With harmonic transition-state theory on r2SCAN+rVV10//rev-vdW-DF2, we obtain for *CH₄ → *CH₃ + *H over Ir(100) (remark: the same calculation in rev-vdW-DF2 missed its lab check on barriers) a log10 kf(200 °C) in s⁻¹ of 9.1, a log10 kf(300 °C) in s⁻¹ of 9.4, a log10 kf(400 °C) in s⁻¹ of 9.6, a log10 kb (s⁻¹ per site, unit coverages) at 300 °C of 6.0 and a log10 of the reactive sticking coefficient at 300 °C of -1.4.
Calculations on the reaction Ru(cymene)(chd)* → Ru(cyclo[C(CH(CH3)2)CHCHC(CH2)CHCH])(chd)* + H* on Ru(0001) precovered with 5.0 O per nm² (1.59 nm² cell, chd: 1,3-cyclohexadiene, cymene: p-cymene) with harmonic transition-state theory on rev-vdW-DF2 (remark: this method missed its lab check on clean surfaces' barriers; may be too fast, as any rise to the separated fragments isn't counted) yield a log10 kf(200 °C) in s⁻¹ of 10.4, a log10 kf(300 °C) in s⁻¹ of 10.8 and a log10 kf(400 °C) in s⁻¹ of 11.1.
Calculations on *RhO(CH₂CHCH₂) → *Rh(CH₂CHCH₂) + *O over Rh(100) with harmonic transition-state theory on rev-vdW-DF2 (remark: this method missed its lab check on barriers) yield a log10 kf(200 °C) in s⁻¹ of 11.0, a log10 kf(300 °C) in s⁻¹ of 11.4, a log10 kf(400 °C) in s⁻¹ of 11.7 and a log10 kb (s⁻¹ per site, unit coverages) at 300 °C of 10.2.